DFT results

At the PBE level, Al2InP2As in Imm2 (remark: doubtful: it includes the strain energy of another functional's geometry) shows a formation energy from the elements of -0.45 eV/atom.
At the PBE level, K in R-3m shows a calculated density of 0.880 g/cm^3, an average nearest-neighbour interatomic distance of 4.684 Å, a unit-cell edge length a of 4.684 Å, a lattice parameter c of 34.96 Å and a shortest distance between potassium and a neighbouring atom of 4.684 Å. Measurements on K (Im-3m) find a density of 860 kg/m³ (at STP).
According to PBEsol, Al10WNb in R-3 (under uniaxial strain of -2% in the [0001] direction) has an average volume per atom of 15.4 Å3/atom.
At the SevenNet-0 (machine-learned potential) level, Pb2TiRuO6 in I4/m (-1.6% uniaxial strain along [001]) shows an E(ε) − E(0) of 1.652 meV/atom and an axial stress under uniaxial loading (tensile positive) of -2.689 GPa.
According to PBEsol, Cd4S2SeTe in P3m1 (P3m1 ordered phase, 10% dissimilar pairs) has an average volume per atom of 27.6 Å3/atom.
According to PET-MAD-S 1.6+D3(BJ) (machine-learned potential), GeSSe in P3m1 (under uniaxial strain of +1% in the [1-100] direction) has a lowest zone-center optical phonon frequency (negative if imaginary) of 136.3 cm^-1.
According to HSEsol, AlGa2As3 in Imm2 ((001) in-plane biaxial strain of +1.6%, no out-of-plane cell relaxation) has a calculated min. direct gap of 1.349 eV.
At the r2SCAN level, Co3Ba2KO6 in Fmm2 shows a largest atomic spin magnetic moment of 1.640 μB.